First-principles data

NaB$_2$H$_7$ (space group Pnn2) | r²SCAN | crystallographic density D$_x$: 0.97 g/cm3 | energy relative to competing phases: 52 meV per atom | cohesion energy: 3.21 eV per atom
LaTe (space group Pm$\bar{3}$m) | GGA-PBE | crystallographic density D$_x$: 7.23 g/cm3 | energy relative to competing phases: 126 meV per atom | cohesion energy: 4.79 eV per atom | density of states at the Fermi level: 0.72 per eV per atom; vs measured: LaTe (cubic, Fm-3m): density = 6.68 g/cm³ (theoretical density)